Q: What does r2SCAN+rVV10 give for W(NtBu)2(NMe2)2 adsorbed on Si(111), with one H on each top Si atom (0.65 intact molecules per nm²)?
A: The surface deformation energy is 0.01 eV, the adsorbate strain energy (distortion/interaction analysis) is 0.02 eV, the interaction energy between the distorted adsorbate and distorted surface is -0.58 eV and the nonlocal dispersion contribution to the adsorption energy is -0.52 eV.

Task: estimate the r2SCAN+rVV10 result for TaF5 adsorbed on β-Si3N4(0001) with 6.0 NH2 and 6.0 NH per nm² (coverage 0.67 per nm², intact).
Answer: surface deformation energy 0.50 eV, adsorbate strain energy (distortion/interaction analysis) 0.65 eV, interaction energy between the distorted adsorbate and distorted surface -3.05 eV, nonlocal dispersion contribution to the adsorption energy -0.30 eV, ZPE change on adsorption 0.01 eV and highest normal-mode wavenumber of the adsorbate in the harmonic approximation 752 cm-1

Q: What does r2SCAN+rVV10 give for the XeF2/m-HfO2(-111) adsorption system, fluorinated surface with 18.3 fluorine atoms/nm² (0.76 intact molecules per nm²) (remark: the surface is metastable, as it has a lower form; a bond of the surface opens)?
A: The surface deformation energy is 0.52 eV, the adsorbate strain energy (distortion/interaction analysis) is 0.16 eV, the interaction energy between the distorted adsorbate and distorted surface is -1.67 eV, the nonlocal dispersion contribution to the adsorption energy is -0.28 eV, the ZPE change on adsorption is 0.03 eV and the highest normal-mode wavenumber of the adsorbate in the harmonic approximation is 584 cm-1.

Q: What does r2SCAN+rVV10 give for ZrCp(NMe2)3 adsorbed on amorphous InGaZnO4 with 6.9 OH per nm² (0.86 intact molecules per nm²) (remark: one small patch, and a learned potential made the glass; the surface is metastable, as it has a lower form; at best metastable, as a reacted form is lower in r2SCAN+rVV10)?
A: The surface deformation energy is 1.95 eV, the adsorbate strain energy (distortion/interaction analysis) is 2.21 eV, the interaction energy between the distorted adsorbate and distorted surface is -5.83 eV and the nonlocal dispersion contribution to the adsorption energy is -1.26 eV.

Q: What does r2SCAN+rVV10 give for AlCl3 adsorbed on an amorphous SiO2 surface carrying 4.1 F per nm² (0.69 intact molecules per nm²) (remark: one small patch, and a learned potential made the glass; the surface is metastable, as it has a lower form)?
A: The surface deformation energy is 0.21 eV, the adsorbate strain energy (distortion/interaction analysis) is 0.21 eV, the interaction energy between the distorted adsorbate and distorted surface is -1.31 eV, the nonlocal dispersion contribution to the adsorption energy is -0.24 eV, the ZPE change on adsorption is 0.03 eV and the highest normal-mode wavenumber of the adsorbate in the harmonic approximation is 583 cm-1.

Q: What does r2SCAN+rVV10 give for BuOH adsorbed on amorphous Al2O3 with 7.2 OH per nm² (0.90 intact molecules per nm²) (remark: one small patch, and a learned potential made the glass; the surface is metastable, as it has a lower form)?
A: The surface deformation energy is 0.38 eV, the adsorbate strain energy (distortion/interaction analysis) is 0.06 eV, the interaction energy between the distorted adsorbate and distorted surface is -1.76 eV and the nonlocal dispersion contribution to the adsorption energy is -0.38 eV.

Task: estimate the r2SCAN+rVV10 result for RuO4 on substrate-free graphene (0.77 intact molecules per nm²).
Answer: surface deformation energy 0.00 eV, adsorbate strain energy (distortion/interaction analysis) 0.01 eV, interaction energy between the distorted adsorbate and distorted surface -0.49 eV, nonlocal dispersion contribution to the adsorption energy -0.21 eV, ZPE change on adsorption 0.00 eV and highest normal-mode wavenumber of the adsorbate in the harmonic approximation 969 cm-1

Task: estimate the r2SCAN+rVV10 result for SiMe4 adsorbed on Ru(0001), with a full layer of H in fcc hollows (0.99 intact molecules per nm²).
Answer: surface deformation energy 0.00 eV, adsorbate strain energy (distortion/interaction analysis) 0.00 eV, interaction energy between the distorted adsorbate and distorted surface -0.40 eV and nonlocal dispersion contribution to the adsorption energy -0.33 eV

Q: What does r2SCAN+rVV10 give for SiCl4 on an unpassivated Ge(100) wafer surface, p(2×2) with buckled dimers (0.78 intact molecules per nm²) (remark: at best metastable, as a reacted form is lower in r2SCAN+rVV10)?
A: The surface deformation energy is 0.01 eV, the adsorbate strain energy (distortion/interaction analysis) is 0.00 eV, the interaction energy between the distorted adsorbate and distorted surface is -0.45 eV, the nonlocal dispersion contribution to the adsorption energy is -0.32 eV, the ZPE change on adsorption is 0.01 eV and the highest normal-mode wavenumber of the adsorbate in the harmonic approximation is 618 cm-1.

Task: estimate the r2SCAN+rVV10 result for Si(nPr)Cl3 adsorbed on TiN(111), with a full layer of O in the places of the next N (coverage 1.08 per nm², intact) (remark: an idealized termination).
Answer: surface deformation energy 0.00 eV, adsorbate strain energy (distortion/interaction analysis) 0.01 eV, interaction energy between the distorted adsorbate and distorted surface -0.58 eV and nonlocal dispersion contribution to the adsorption energy -0.48 eV

Q: What does r2SCAN+rVV10 give for hexafluorobutadiene adsorbed on fluorinated wurtzite ZnO(10-10), with 11.9 F per nm² (coverage 0.75 per nm², intact) (remark: the surface is metastable, as it has a lower form; a bond of the surface opens)?
A: The surface deformation energy is 2.96 eV, the adsorbate strain energy (distortion/interaction analysis) is 4.08 eV, the interaction energy between the distorted adsorbate and distorted surface is -8.01 eV and the nonlocal dispersion contribution to the adsorption energy is -0.48 eV.

Task: estimate the r2SCAN+rVV10 result for benzene adsorbed on bare monoclinic ZrO2(-111) (coverage 0.75 per nm², intact).
Answer: surface deformation energy 0.14 eV, adsorbate strain energy (distortion/interaction analysis) 0.01 eV, interaction energy between the distorted adsorbate and distorted surface -1.05 eV and nonlocal dispersion contribution to the adsorption energy -0.44 eV

Task: estimate the r2SCAN+rVV10 result for bis(N,N'-diisopropylacetamidinato)nickel adsorbed on bare NiSi(010), in the setting Pnma, whose b is the shortest axis (0.44 intact molecules per nm²) (remark: partly dissociated, with a bond stretched by over 18%; the thin slab distorts; the surface is metastable, as it has a lower form).
Answer: surface deformation energy 0.28 eV, adsorbate strain energy (distortion/interaction analysis) 3.35 eV, interaction energy between the distorted adsorbate and distorted surface -7.42 eV and nonlocal dispersion contribution to the adsorption energy -1.55 eV

Q: What does r2SCAN+rVV10 give for N2H4 on rutile TiO2(110) with a chlorinated surface of 2.6 terminal and 2.6 bridging Cl per nm² (0.87 intact molecules per nm²)?
A: The surface deformation energy is 0.56 eV, the adsorbate strain energy (distortion/interaction analysis) is 0.26 eV, the interaction energy between the distorted adsorbate and distorted surface is -3.09 eV, the nonlocal dispersion contribution to the adsorption energy is -0.34 eV, the ZPE change on adsorption is 0.12 eV and the highest normal-mode wavenumber of the adsorbate in the harmonic approximation is 3487 cm-1.

Task: estimate the r2SCAN+rVV10 result for O* on clean Ni(111) (1.20 adsorbates per nm²).
Answer: surface deformation energy 0.13 eV, interaction energy between the distorted adsorbate and distorted surface -5.57 eV, nonlocal dispersion contribution to the adsorption energy -0.10 eV, ZPE change on adsorption 0.08 eV and highest normal-mode wavenumber of the adsorbate in the harmonic approximation 567 cm-1

Task: estimate the r2SCAN+rVV10 result for ZnEt2 adsorbed on bare RuAl(110) (1.00 intact molecules per nm²) (remark: at best metastable, as a reacted form is lower in r2SCAN+rVV10).
Answer: surface deformation energy 0.41 eV, adsorbate strain energy (distortion/interaction analysis) 0.63 eV, interaction energy between the distorted adsorbate and distorted surface -3.13 eV and nonlocal dispersion contribution to the adsorption energy -0.58 eV

Q: What does r2SCAN+rVV10 give for atomic O adsorbed on fluorinated bixbyite In2O3(111), with 3.4 bridging F per nm² (0.56 adsorbates per nm²) (remark: a bond of the surface opens)?
A: The surface deformation energy is 1.44 eV, the interaction energy between the distorted adsorbate and distorted surface is -3.58 eV, the nonlocal dispersion contribution to the adsorption energy is -0.11 eV, the ZPE change on adsorption is 0.08 eV and the highest normal-mode wavenumber of the adsorbate in the harmonic approximation is 880 cm-1.

Q: What does r2SCAN+rVV10 give for Sn(NMe2)4 adsorbed on bare AlN(10-10) (0.59 intact molecules per nm²) (remark: at best metastable, as a reacted form is lower in r2SCAN+rVV10)?
A: The surface deformation energy is 0.86 eV, the adsorbate strain energy (distortion/interaction analysis) is 2.41 eV, the interaction energy between the distorted adsorbate and distorted surface is -8.58 eV and the nonlocal dispersion contribution to the adsorption energy is -0.98 eV.

Q: What does r2SCAN+rVV10 give for HfCp(NMe2)3 adsorbed on hydroxylated rutile SnO2(110), with 4.7 terminal OH and 4.7 bridging OH per nm² (0.78 intact molecules per nm²) (remark: the gap nearly closes, so it's sensitive to the cell and method; at best metastable, as a reacted form is lower in r2SCAN+rVV10)?
A: The surface deformation energy is 0.13 eV, the adsorbate strain energy (distortion/interaction analysis) is 0.09 eV, the interaction energy between the distorted adsorbate and distorted surface is -1.15 eV and the nonlocal dispersion contribution to the adsorption energy is -0.68 eV.

Q: What does r2SCAN+rVV10 give for Ru(acac)3 adsorbed on W(110), with half a layer of O in threefold hollows (2×1) (0.59 intact molecules per nm²) (remark: partly dissociated, with a bond stretched by over 18%)?
A: The surface deformation energy is 0.41 eV, the adsorbate strain energy (distortion/interaction analysis) is 3.49 eV, the interaction energy between the distorted adsorbate and distorted surface is -6.29 eV and the nonlocal dispersion contribution to the adsorption energy is -1.72 eV.

Task: estimate the r2SCAN+rVV10 result for B2H6* on β-Ga2O3(010) fluorinated with 2.9 on-top and 8.7 bridging F per nm² (0.73 intact molecules per nm²) (remark: the surface is metastable, as it has a lower form).
Answer: surface deformation energy 0.15 eV, adsorbate strain energy (distortion/interaction analysis) 0.05 eV, interaction energy between the distorted adsorbate and distorted surface -0.87 eV and nonlocal dispersion contribution to the adsorption energy -0.23 eV

Task: estimate the r2SCAN+rVV10 result for Ru(EtCp)2 adsorbed on bare θ-TaN(0001), ending in Ta (coverage 1.12 per nm², intact) (remark: the program warned about an electronic state; partly dissociated, with a bond stretched by over 18%; the surface is metastable, as it has a lower form; at best metastable, as a reacted form is lower in r2SCAN+rVV10).
Answer: surface deformation energy 0.40 eV, adsorbate strain energy (distortion/interaction analysis) 8.13 eV, interaction energy between the distorted adsorbate and distorted surface -12.83 eV and nonlocal dispersion contribution to the adsorption energy -1.49 eV